{"formula": "isolated Ag_ad on Co(0001) (biaxial tension, ε = 3%)", "xc": "RPBE", "nearest-neighbor Co distance at the saddle point of the minimum-barrier hop [Å]": 2.60, "h_TS of the easiest hop (zero at the clean surface's outermost atom) [Å]": 2.21, "Bader charge in the transition state (TS) of the easiest hop [e]": -0.04, "abs(m_s) of the adatom from Hirshfeld partitioning, saddle point of the lowest-barrier hop [Bohr magnetons]": 0.01}
{"formula": "single Ge adatom on bare CoSi2(111), ending in a Si-Co-Si trilayer", "xc": "r2SCAN+rVV10", "nearest-neighbor Co distance at the saddle point of the minimum-barrier hop [Å]": 2.36, "h_TS of the easiest hop (zero at the clean surface's outermost atom) [Å]": 1.64, "Bader charge in the transition state (TS) of the easiest hop [e]": 0.26, "abs(m_s) of the adatom from Hirshfeld partitioning, saddle point of the lowest-barrier hop [Bohr magnetons]": 0.00}